DFT results

β-Si$_{3}$N$_{4}$(0001) with 6.0 NH$_{2}$/nm² and 6.0 NH/nm², band of the symmetric N-H stretch of weakly hydrogen-bonded NH2 bonded to Si (the lower in wavenumber of 2 such; 2 modes per cell) at the reacting site after the step N-H* + MoCl5 → N-MoCl4* + HCl, in-plane cell area of 1.5 nm² / r2SCAN+rVV10 (remark: such values missed their lab check in r2SCAN+rVV10; the product may have lower forms) / harmonic frequency ω of the band's lowest-frequency mode: 3441 cm-1 / maximum harmonic wavenumber among the band's modes: 3449 cm-1
third intermediate in the aqueous cleavage of the Si-O bond of SiF3-OSiH3 (a cluster model of SiO2) by HF2⁻, 3 further explicit waters, etchant at 1 mol/L, associative path; at this point: adduct / B3LYP-D4/C-PCM / interatomic distance r(Si-O) for the bond to the departing group: 1.894 Å
amorphous Si-O-C network in which 9% of the atoms are C and none are H (model stoichiometry Si$_{42}$C$_{10}$O$_{64}$), reaction Si-C + H2 → Si-H + H-C of one molecule with one Si-C bond, local geometry of one 2.05 Å bond selected for an energetically low transition state: target Si linked to 2 O and 2 C, outgoing C to 4 Si with back bonds at 100°, 101° and 113° to the reacting bond / transition-state theory on r2SCAN+rVV10 (remark: not checked against measurements; the glass is a bond-switching model; other bonds change too; may be several orders of magnitude too high; no tunnelling or back reaction) / log₁₀ k (k in s⁻¹, from the reactant complex, 25 °C): -18.6 / log10 of the reaction rate per bond in s⁻¹ at 25 °C, in equilibrium with the gas at 1 bar: -19.6
uncovered (0001) face of ruthenium, band of the rock of NH2 bonded to N and Ru (mixed with the twist of NH2 bonded to N and Ru; one mode per cell) at the reacting site after the step N2H4 → NHNH2* + H* (N2H4 dissociates at a bond to H), in-plane cell area of 1.0 nm² / r2SCAN+rVV10 (remark: not checked against measurements; the product may have lower forms) / surface-normal component of the infrared intensity per cell: 0.0 km/mol
Nb1 Ni1 P2 (Pnma, orthorhombic), at the r2SCAN equilibrium geometry, lattice constants ordered b < a < c / r2SCAN with spin–orbit coupling + Boltzmann transport with a constant mean free path (remark: the same calculation in r2SCAN missed its lab check) / 1/(e·abs(mean R$_{H}$)) at 295 K: 1.57 ×10²² cm⁻³ / μ$_{H}$(295 K) per nm of mean free path: 1.52 cm2/V·s
alpha-Al$_{2}$O$_{3}$, C incorporated on the Al sublattice paired with a vacancy on the Al sublattice, charge +3, spin 5/2, about C1 symmetry, nucleus: Al with 6 O at 1.83 to 2.00 Å, 1.98 Å from the atom with the most spin / r2SCAN on HSE06 geometries / ²⁷Al quadrupolar coupling constant: 5.10 MHz / spin density integrated over the atom's Voronoi cell: -0.016 electrons
adsorbed Al adatom on a free-standing pentagonal PdSe$_{2}$ sheet one layer thick / r2SCAN+rVV10 with spin–orbit coupling (remark: such values missed their lab check) / (0/+1) CTL above the VBM: 0.46 eV / donor ionization energy (0/+1): 1.14 eV / vacuum-aligned ε(+1/0): -5.14 eV / acceptor ionization energy (−1/0): 1.10 eV / (−1/0) CTL below the CBM: 0.51 eV / vacuum-aligned ε(0/-1): -4.51 eV
non-crystalline InGaZnO$_{4}$ carrying 6.9 OH per nm² of surface, surface O atom (bonded to In, and to Hf of the adsorbate; 0.2 Å above the adsorbate-free surface's top heavy atom) beside the adsorbed product of the step O-H* + O-HfCl3* → (O)2HfCl2* + HCl (earlier: HfCl4 binds at O-H and loses Cl as HCl), adsorbate coverage of 0.86 per nm² / r2SCAN+rVV10 (remark: one small patch, and a learned potential made the glass; the surface is metastable, as it has a lower form; the product may have lower forms) / O-In bond distance: 2.04 Å / surface–adsorbate O–Hf bond length: 1.86 Å
an isolated pair of neutral Be and F atoms, lowest electronic state found / scalar-relativistic r2SCAN / energy difference ΔE between the second-lowest and lowest electronic configurations found at a separation of 0.05 Å: 0.62 eV
SiHMe3 adsorbed on Si(100)-(2×1), with one NH2 and one H on each dimer, and every NH2 on the same side of the row, adsorbed without dissociation, 0.85/nm² / ωB97M-V//r2SCAN+rVV10 (remark: not checked against measurements) / adsorption energy (negative if bound): -0.45 eV
4H-SiC (P63mc), Mg on Si's site next to a vacancy of C, on the hexagonal site of Si and the quasi-cubic site of C, net spin 1 μB at charge +1 and 0 μB at charge 0 / HISS + one-dimensional multiphonon theory with HSE06 coupling (remark: from an extrapolated curve; near or past the s-wave limit, so it only shows fast capture; such values missed their lab check badly, and real capture can be far faster) / hole capture cross section by direct multiphonon emission at 300 K for the defect in charge state 0: 2.6e-14 cm²
α-quartz SiO$_{2}$ (P3$_{2}$21, trigonal), O self-interstitial, M$_{tot}$ = 0 μ_B at q = 0, M$_{tot}$ = 1 μ_B at q = -1 / r2SCAN meta-GGA (remark: a lower electronic state was found; such barriers missed their lab check, and real ones can be far lower) / classical hole trapping barrier from configuration-coordinate potential energy curves, defect charge -1 before capture: 0.02 eV
CH$_{3}$C(CH$_{3}$)NH/Mo(321) / detailed balance with unit sticking on r2SCAN+rVV10//rev-vdW-DF2 (remark: the same calculation in rev-vdW-DF2 missed its lab check on binding energies) / log10(k$_{des}$/s⁻¹) at 200 °C: -9.4 / log10(k$_{des}$/s⁻¹) at 300 °C: -4.7 / log10(k$_{des}$/s⁻¹) at 400 °C: -1.4
added chlorine atom in amorphous TaN, in one cell, at the highest saddle of the easiest endless path, with nearby atoms Ta 2.36, Ta 2.38, N 2.44, Ta 2.44, N 2.50, N 2.57, N 2.64, N 2.68, Ta 2.69 Å away / r2SCAN meta-GGA (remark: a learned potential made the glass) / Cl net atomic charge (Bader partitioning): -0.73 e / Cl partial volume (approx.): 12.6 Å³ / max. host atom displacement (N moves most): 1.38 Å
fcc Cu(100) with an ordered adlayer of one O atom per two primitive surface cells, c(2×2) pattern, 13 Å² surface cell / r2SCAN meta-GGA (remark: the layer's order was imposed) / mean Cu-O nearest-neighbour distance for bonds between added atoms and the substrate: 1.92 Å
Si2 W1 (I4/mmm, tetragonal), free-standing (110) slab, 1.14 nm thick,, 5 ML thick / PBEsol on rescaled r2SCAN geometries (remark: not checked against measurements) / energy ΔE above the bulk crystalline phase (T = 0 K): 0.377 eV/atom / surface excess energy based on nominal area at 0 K: 2.56 J/m^2
non-crystalline HfO$_{2}$ with 6.7 surface OH groups per square nanometer, reaction O-H* + Ru(EtCp)2 → O-Ru(EtCp)* + EtCpH (Ru(EtCp)2 = bis(ethylcyclopentadienyl)ruthenium) at a full inhibitor layer of butanethiol (bound by BuSH + OH* → C4H9S* + H2O; 3.3 per nm²), A = 1.19 nm² per cell / r2SCAN+rVV10 (remark: not checked against measurements; one patch of a glass that a learned potential made) / reaction energy from the separated reactants to the adsorbed products: 0.49 eV
amorphous 2:1:3 indium-gallium-zinc oxide, Zn atom (bonded to 4 O; to 5 O without the defect; 2.39 Å from the defect) at an O vacancy (charge 0; the missing O was bonded to 1 In and 2 Zn; nearest metals In at 1.2 Å, Zn at 2.3 Å, Zn at 2.4 Å, In at 3.0 Å and Zn at 3.1 Å) / r2SCAN meta-GGA (remark: such values missed their lab check; a learned potential made the glass; includes a lasting rearrangement of the glass) / ⁶⁷Zn NMR quadrupolar coupling parameter C_Q: 49.7 MHz / EFG asymmetry parameter η: 0.60
V_OH defect (one H inside an O vacancy) in a-In-Ga-Zn-O with In:Ga:Zn = 3:1:1, charge: -1, H–Zn bond: 1.66 Å, H–In bond: 2.01 Å, nearest O to H: 2.66 Å / r2SCAN meta-GGA (remark: a learned potential made the glass; this method's wavenumbers just missed their lab check) / highest H vibrational frequency in the harmonic approximation: 1415 cm-1 / Bader net charge on hydrogen: -0.49 e
tetragonal BaTiO$_{3}$(001) thin film (space group P4mm) with platinum (001) top and bottom electrodes shorted together, 9 cation planes thick, ending in BaO, fcc Pt strained to fit the film, abrupt single-domain model, at the interface that the polarization points toward / r2SCAN+rVV10 (remark: not checked against measurements) / interface distance d from the film's terminal cations to the electrode's first atomic layer: 3.11 Å / corrugation of the electrode plane nearest the film: 0.03 Å / net Bader charge on the half of the electrode adjacent to the interface: -1.88 e/nm² / average Bader charge of the film's outermost O atoms: -1.22 e / largest outward offset of the film's O from its terminal cation layer: -0.20 Å
Ni in place of one Al atom in the top plane of the Al/Ni-terminated NiAl(110) surface / r2SCAN+rVV10 on rescaled rev-vdW-DF2 geometries (remark: the same calculation in rev-vdW-DF2 missed its lab check on pure metals) / substitutional incorporation energy of Ni from its ferromagnetic elemental solid, with the displaced Al placed in solid Al: 1.79 eV / segregation energy relative to the equivalent site 4.2 Å below the surface (negative if this site is favored): 0.52 eV
RuAl (Pm-3m), in tension along [110], other stresses relaxed / RPBE (remark: past the first instability in r2SCAN) / Cauchy stress at 32.5% tensile strain: 31.6 GPa
SiCl$_{2}$(a) → SiCl(a) + Cl(a) on the Si-terminated (10$\bar{1}$2) face of NbSi$_{2}$ / r2SCAN+rVV10//rev-vdW-DF2 (remark: the same calculation in rev-vdW-DF2 missed its lab check) / barrier height from the adsorbed reactant to the transition state: 0.30 eV / energy of the activated complex relative to the reactant in the gas phase: -2.04 eV
Al3 Sc1 (Pm$\bar{3}$m, cubic), free-standing (111) slab, 1.18 nm thick,, 5 atomic layers thick, top surface covered by an ordered oxygen overlayer at 3.5 atoms nm⁻², T = 300 K, current ∥ [10$\bar{1}$] / RPBE on rescaled r2SCAN geometries (remark: not checked against measurements) / ballistic conductance per unit width: 4.80 G₀/nm / conductance per unit cross-section in the ballistic limit: 0.312 ×10¹⁵ S/m² / conductance per unit cross section relative to bulk in the ballistic limit: 0.555 / (σ/τ)/(σ/τ)_bulk at equal constant τ: 0.265 / ballistic conductance ratio G/G$_{clean}$ (same crystallographic direction): 0.910
H-covered Ge(001)-2×1, reaction SiH2(g) + H* → SiH3* (insertion in a surface bond) at a surface Sn atom next to Ge, 2.56 nm² cell / r2SCAN+rVV10 (remark: a structure isn't fully relaxed) / zero-point vibrational energy (ZPVE) correction to the reaction energy of the product relative to the separated reactants: 0.18 eV
interstitial H in amorphous In-Ga oxide (In:Ga = 3:1), 180-atom sample no. 7, Fermi level at the conduction band minimum, against ½H2 / r2SCAN meta-GGA (remark: a learned potential made the glass; the activation energy is too high, to judge by measurements) / formation plus migration energy for long-range diffusion, from the lowest-energy site, charge state +1: -0.12 eV
gas-phase conversion of Ga(CH$_{3}$)$_{3}$ to Ga(HCOO)(CH$_{3}$)$_{2}$ via protonolysis by HCOOH with release of CH$_{4}$ / ωB97X-D3(BJ) / first reactant's reacting Ga–C bond length: 1.97 Å / Mayer bond order of the first reactant's reacting gallium–carbon bond: 1.03 / atomic charge of Ga in the first reactant from Hirshfeld population analysis: 0.52 e / internuclear distance of the reacting H–O bond in the second reactant: 0.97 Å / BO_Mayer(H–O) of the reacting bond in reactant 2: 0.95
bare TiN(100), surface Ti atom (bonded to 5 N, and to F of the adsorbate; 0.1 Å below the adsorbate-free surface's top heavy atom; one of 2 alike) beside intact adsorbed hexafluorobutadiene, coverage 0.86 per nm² / r2SCAN on r2SCAN+rVV10 geometries (remark: partly dissociated, with a bond stretched by over 18%; at best metastable, as a reacted form is lower) / ground-state q$_{Bader}$(Ti): 1.91 e / final-state Bader charge of Ti, including the core-hole charge: 1.54 e
polar orthorhombic (Pca21) Hf$_{0.5}$Zr$_{0.5}$O$_{2}$ with N on 6.25% of the anion sites and compensating vacancies on 3.12% of the O sites, stress-free, Hf$_{16}$Zr$_{16}$O$_{58}$N$_{4}$ SQS supercell, one configuration / HSE06 on r2SCAN+rVV10 geometries (remark: not checked against measurements) / theoretical E$_{g}$ (counting any defect levels): 4.71 eV
gas-phase dissociation Pt(OAc)2⁻ → Pt(OAc)⁻ (rearranged) + OAc / ωB97M-V//ωB97X-D3(BJ) (remark: not checked against measurements) / reaction energy for dissociation at 0 K: 4.26 eV
m-HfO$_{2}$($\bar{1}$11) fluorinated to 18.3 F per nm², reaction Hf(NMe2)* + F* + Ga(NMe2)3(g) → Hf(NMe2)2* + GaF(NMe2)2(g) at a top Hf atom (originally bonded to already come out onto the surface, 6.3 Å from its site, and has 6 F), 1.31 nm² supercell with the surface rebuilt / HSE06-D3(BJ)//r2SCAN+rVV10 (remark: not checked against measurements; the surface has many rebuilt forms, and lower ones may exist; the surface is metastable, as it has a lower form) / energy of reaction for ligand uptake: 0.41 eV
amorphous 1:1:4 indium-gallium-zinc oxide, O atom (bonded to 4 Zn at 1.94 to 2.02 Å), quenched sample no. 2, free of defects / r2SCAN with semicore states (remark: such values missed their lab check; a learned potential made the glass) / NQCC C_Q for ¹⁷O: 2.66 MHz